First-principles data

diffusion of the pair of substitutional W and a vacancy on Si sites along the (112)[1-10] symmetric tilt grain boundary in C11b MoSi2 | r2SCAN (remark: not checked against measurements; the defect's lowest form includes an antisite, and might come apart) | Em along [1-10] 2.74 eV | Em along [11-1] 3.94 eV | lowest activation energy for migration along the boundary minus that in the bulk 1.63 eV | migration barrier in the easiest direction minus the bulk's, plus the segregation energy -0.95 eV
tungsten vacancy at the silicon/tungsten-terminated (110) face of WSi2 in the C11b structure, ideal, unreconstructed surface | r2SCAN (remark: this method missed its lab check on pure metals' adatoms; may not be converged with the cell's size; this ideal face wouldn't be stable in equilibrium) | barrier height for migration crosswise to [-110] 2.47 eV
hexagonal tantalum diboride [P6/mmm], diffusion of interstitial zinc | PBEsol on r2SCAN geometries (remark: not checked against measurements) | barrier to long-range 3D migration 3.81 eV | dissolution energy of Zn at the rate-limiting saddle point (reference: bulk zinc) 11.40 eV | true interstitial energy above the ground-state configuration on a host lattice site 3.55 eV | diffusion barrier between interstitial sites, excluding paths that rest on a host atom's site 0.26 eV
trigonal tantalum heminitride [P-31m], calcium diffusing by the vacancy mechanism, replacing tantalum, with a tantalum-site vacancy as its partner | optB86b-vdW on r2SCAN geometries (remark: not checked against measurements; activation energies built on it missed their lab check) | migration energy in the (001) plane 3.78 eV | upper bound on the migration barrier for three-dimensional diffusion 4.29 eV | highest saddle-point energy for solute jumps, relative to the most stable solute–vacancy pair 2.05 eV
tetragonal TiTaN2 [I41/amd], diffusion of interstitial chromium, atomically ordered alloy | PBEsol on r2SCAN geometries (remark: not checked against measurements) | Em along [100] 0.61 eV | barrier to long-range 3D migration 0.61 eV | dissolution energy of Cr at the rate-limiting saddle point (reference: bulk chromium) 7.12 eV
diffusion of the pair of substitutional Cl and a vacancy on Co sites in bulk fluorite CoSi2 | r2SCAN (remark: not checked against measurements; a path might leave an antisite behind) | diffusion barrier 2.72 eV
diffusion of the interstitial H along the coincidence interface of tetragonal MoSi2(110) with TiN(001), 6:12 surface unit cells, twist angle 1.7°, in-plane strain in TiN of 2.7% and -3.8% | r2SCAN (remark: this method missed its lab check; an idealized interface) | Em along [-111] 0.83 eV | Ea for in-plane migration perpendicular to [-111] 0.83 eV | lowest activation energy for migration along the boundary minus that in the bulk 0.47 eV | migration barrier in the easiest direction minus the bulk's, plus the segregation energy -0.56 eV
diffusion of the pair of substitutional Mg and a vacancy on Si sites along the (011) twin boundary in MnP-type NiSi | PBEsol (remark: not checked against measurements) | Em along [100] 1.67 eV | Em along [01-1] 1.67 eV | lowest activation energy for migration along the boundary minus that in the bulk 0.26 eV | migration barrier in the easiest direction minus the bulk's, plus the segregation energy -0.16 eV
cubic ruthenium monosilicide [Pm-3m], antimony diffusing by the vacancy mechanism, from substitutional Sb on the Ru sublattice plus an Ru vacancy, the most stable pair having Sb on an Si site | r2SCAN (remark: not checked against measurements; an upper bound; activation energies built on it missed their lab check) | barrier to long-range 3D migration 3.21 eV | highest saddle-point energy for solute jumps, relative to the most stable solute–vacancy pair 1.16 eV
trigonal divanadium nitride [P-31m], silver diffusing by the vacancy mechanism, replacing vanadium, with a vanadium-site vacancy as its partner | RPBE on r2SCAN geometries (remark: not checked against measurements; activation energies built on it missed their lab check) | barrier to long-range 3D migration 2.77 eV | highest saddle-point energy for solute jumps, relative to the most stable solute–vacancy pair 1.36 eV
diffusion of the interstitial O along the coincidence interface of IrAl(110) with Ta-terminated WC-type TaN(0001), 9:16 surface unit cells, twist angle 5.9°, in-plane strain in TaN of -0.4% and -4.2% | RPBE (remark: the same calculation in r2SCAN missed its lab check; an idealized interface) | Em along [001] 2.53 eV | Em along [1-10] 2.53 eV | lowest activation energy for migration along the boundary minus that in the bulk 2.29 eV | migration barrier in the easiest direction minus the bulk's, plus the segregation energy -0.86 eV
diffusion of the interstitial C along the coincidence interface of Si-terminated NiSi2(111) with Si-terminated 3C-SiC(111), 9:13 surface unit cells, twist angle 13.9°, in-plane strain in SiC of 2.9% and 2.9% | RPBE (remark: the same calculation in r2SCAN missed its lab check; an idealized interface; some host atoms leave their sites in the lowest form) | Em along [-101] 1.53 eV | Em along [1-21] 1.53 eV | lowest activation energy for migration along the boundary minus that in the bulk 1.07 eV | migration barrier in the easiest direction minus the bulk's, plus the segregation energy -0.60 eV
cubic hafnium(IV) carbide [Fm-3m], manganese diffusing by the vacancy mechanism, replacing carbon, with a carbon-site vacancy as its partner | optB86b-vdW on r2SCAN geometries (remark: not checked against measurements; activation energies built on it missed their lab check) | barrier to long-range 3D migration 2.49 eV | highest saddle-point energy for solute jumps, relative to the most stable solute–vacancy pair 0.33 eV
cubic IrAl [Pm-3m], sodium diffusing by the vacancy mechanism, replacing aluminum, with an aluminum-site vacancy as its partner | PBEsol on r2SCAN geometries (remark: not checked against measurements; an upper bound; activation energies built on it missed their lab check) | barrier to long-range 3D migration 2.44 eV | highest saddle-point energy for solute jumps, relative to the most stable solute–vacancy pair 2.34 eV
orthorhombic titanium disilicide [Cmcm], silver diffusing by the vacancy mechanism, on the Ti site, paired with a V_Ti, axes a < c < b | optB86b-vdW on r2SCAN geometries (remark: not checked against measurements; an upper bound; activation energies built on it missed their lab check) | Em along [001] 4.15 eV | upper bound on Em for in-plane migration in (010) 5.20 eV | highest saddle-point energy for solute jumps, relative to the most stable solute–vacancy pair 3.04 eV
TaN [P-6m2], Ir migration by the vacancy mechanism, on N's site, paired with a vacancy of N | r2SCAN (remark: not checked against measurements; activation energies built on it missed their lab check) | migration energy in the (001) plane 4.12 eV | upper bound on the migration barrier for three-dimensional diffusion 4.57 eV | highest saddle-point energy for solute jumps, relative to the most stable solute–vacancy pair 4.12 eV